| crystal | space group | case | theory | remark | result |
|---|---|---|---|---|---|
| rock-salt PbSe | - | H substitutional on Se | r²SCAN+rVV10 | - | nearest-neighbour distance d_NN of H (neighbour: Pb), charge +1 2.23 angstrom; off-center displacement of H (charge state +1) 1.04 angstrom |
| hafnon (HfSiO₄) | - | Ti-vacancy pair (Ti_Hf–V_Hf), charge -1, spin 1/2, about C1 symmetry, nucleus: O with 1 Si at 1.63 Å and 2 Hf at 2.11 to 2.33 Å, 2.69 Å from the atom with the most spin | r²SCAN on HSE06 geometries | this charge is never the stable one | ¹⁷O quadrupolar coupling constant C_Q 2.83 MHz; site spin magnetisation (Voronoi-cell integration) 0.049 electrons |
| reaction HfCpCl3* → HfCpCl2* + Cl* on Hf/N-terminated HfN(100) | - | - | r²SCAN+rVV10//rev-vdW-DF2 | the same calculation in rev-vdW-DF2 missed its lab check | barrier height from the adsorbed reactant to the transition state 0.32 eV; E_TS − E(gas-phase reactant) -3.74 eV |
| alpha-TeO2 | P41212 | vanadium (V, which isn't a vacancy) on Te's site, in the growth that favours it most, with chemical potentials relative to the elements of -4.89 eV for V and 0 eV for Te | r²SCAN with HSE06 band edges | not checked against measurements | formation energy at the VBM for charge state +1 -0.96 eV; formation energy at the VBM for charge state 0 1.27 eV; formation energy at the VBM for charge state -1 3.93 eV; formation energy at the VBM for charge state -2 7.05 eV; formation energy at the VBM for charge state -3 10.24 eV; formation energy with the Fermi level at midgap 1.12 eV |
| non-crystalline In-Ga oxide of metal composition In:Ga = 3:1 | - | O atom (bonded to 3 In; 2.69 Å from the defect) at interstitial H (charge -1; as H on metal; nearest metals In at 1.7 Å, In at 2.0 Å, In at 3.0 Å, In at 3.3 Å and In at 3.4 Å) | LAK on r²SCAN geometries | such values missed their lab check; a learned potential made the glass; usually not the lowest form at this charge | ¹⁷O QCC (C_Q) 4.47 MHz |
| hydrogenated amorphous silicon carbonitride (a-SiCN:H, 21 at.% H, Si₄₆N₃₂C₂₆H₂₈ cell) | - | reaction Si-H + HBr → Si-Br + H2 of one molecule with one Si-H bond, site: 1.49 Å Si–H bond selected for low product energy, Si coordinated by 1 H, 2 N and 1 C, leaving H by 1 Si | PBE0-D3(BJ) on r²SCAN+rVV10 geometries | not checked against measurements; the glass is a bond-switching model; this glass's gap and easiest reactions may be those of defects | energy of the pre-reaction complex relative to the gas-phase molecule and the bare glass -0.25 eV |
| (0001) face of beta-Si₃N₄ carrying 6.0 OH sites and 6.0 NH sites per nm² | - | band of the Si-O stretch of OH bonded to Si (3 modes per cell) at the reacting site before the step O-H* + HfCl4 → O-HfCl3* + HCl, computational cell 1.5 nm² in area | DFT (PBEsol) | such values missed their lab check in r2SCAN+rVV10 | intensity-weighted band center in the harmonic approximation 898 1/cm |
| bare In0.5Ga0.5As(110) | - | Br atom (bonded to In of the surface) of reacted HBr (split into Br (on In) and H (on As)), coverage 0.69 per nm² | r²SCAN ΔSCF on r²SCAN+rVV10 geometries | not checked against measurements; the alloy is an ordered stand-in; other products may be lower | Br 3d5/2 binding energy shift relative to Br bonded to H in gas-phase HBr -4.50 eV; ΔBE_initial(Br 3d5/2) vs. Br bonded to H in HBr(g) -1.51 eV; final-state component ΔE_final of the Br 3d5/2 shift from Br bonded to H in HBr gas -2.99 eV |